DFT results

According to a learned potential, Reuss's bound at 300 K, on a structure that the potential relaxed and DFT didn't, barium lanthanum platinum oxide (BaLa2PtO5) (space group P4/mbm, #127) has a Reuss-averaged bulk modulus B_R at room temperature (ML potential) of 124.4 GPa.
According to a learned potential, Reuss's bound at 300 K, on a structure that the potential relaxed and DFT didn't, lanthanum palladium germanide (La2Pd3Ge4) (space group Cmcm, #63) has a Reuss-averaged bulk modulus B_R at room temperature (ML potential) of 103.3 GPa.